* the reaction Mo(PF3)4* → Mo(PF3)3* + PF3* on Mo(110): optB88-vdW//rev-vdW-DF2 (remark: this method puts whole depositions too far uphill) reaction energy (each species adsorbed separately) -0.64 eV
* step from cyclo[C(CC)CCHCCHCH]* and O* (initial state) to cyclo[C(CC)CCCCHCH]* and OH* (final state) on the Ru(101̄1) facet: optB88-vdW//rev-vdW-DF2 (remark: not checked against measurements) reaction energy (each species adsorbed separately) 0.89 eV